DFT results

## pristine W(110), reaction Hf(NMe2)4 → Hf(NMe2)3* + NMe2* (Hf(NMe2)4 = tetrakis(dimethylamido)hafnium) at a full inhibitor layer of 1-octanethiol (bound by OctSH → C8H17S* + ½ H2; 6.1 per nm²), 1.48 nm² supercell
rev-vdW-DF2//r2SCAN+rVV10 results
remark: not checked against measurements; from a constrained structure, not a true saddle; the inhibitors move aside, over an unknown barrier
saddle-point energy relative to the isolated reactants: 14.96 eV
activation energy Ea referenced to the adsorbed state: 15.40 eV
change in transition-state energy on inhibition, inhibited minus uninhibited, most favourable site on each surface: 17.96 eV

## hydroxylated monoclinic HfO2(-111) slab with a terminal OH density of 2.3 nm⁻² and a bridging OH density of 2.3 nm⁻², reaction O-H* + Ru(tmm)(CO)3 → O-Ru(CO)3(tmm·H)* (Ru(tmm)(CO)3 = tricarbonyl(trimethylenemethane)ruthenium), 1.31 nm² supercell
r2SCAN+rVV10 results
remark: this method missed its lab check on barriers; a lower path may exist; the reference surface relaxed to a lower form; the surface rearranged as it relaxed
saddle-point energy relative to the isolated reactants: 0.35 eV

## bare Ru(0001), reaction Ru(tmm)(CO)3 → Ru(tmm)(CO)2* + CO* (Ru(tmm)(CO)3 = tricarbonyl(trimethylenemethane)ruthenium) at a full inhibitor layer of p-toluidine (bound by toluidine → C7H8N* + ½ H2; 1.9 per nm²), less one molecule per cell,, 1.57 nm² cell
rev-vdW-DF2//r2SCAN+rVV10 results
remark: not checked against measurements; an unconfirmed saddle
saddle-point energy relative to the isolated reactants: -2.87 eV
activation energy Ea referenced to the adsorbed state: 0.52 eV
change in transition-state energy on inhibition, inhibited minus uninhibited, most favourable site on each surface: 0.46 eV

## native-oxide model for ruthenium consisting of a disordered RuO2 layer on Ru(0001) with 3.8 OH per square nanometre, reaction O-H* + Ru(chd)(CO)3 → O-Ru(CO)3(chd·H)* (Ru(chd)(CO)3 = tricarbonyl(1,3-cyclohexadiene)ruthenium), 1.57 nm² supercell
optB88-vdW//r2SCAN+rVV10 results
remark: r2SCAN+rVV10 missed its lab check on barriers; its electronic state is in doubt; one patch of a glass that a learned potential made; other bonds change too
saddle-point energy relative to the isolated reactants: 0.20 eV
largest barrier from a minimum on the path itself: 1.54 eV